Calculated properties

Formula & Case & Theory & Remark & Base-10 logarithm of the equilibrium fractional coverage of the intact adsorbate at 250 °C, without reactions \\
\hline
amorphous SiO2 with 4.1 OH per nm² & tricarbonyl(1,3-cyclohexadiene)ruthenium adsorbed, 1.45 nm² cell, gas at 10 Pa & transition-state theory on r2SCAN+rVV10 & not checked against measurements; one patch of a glass that a learned potential made; the slab has a lower form & -6.7 \\